First-principles data

| compound | symmetry | functional | incompressibility [GPa] |
|---|---|---|---|
| SnPb₄Te₅ | I4/mmm | PBEsol | 45 |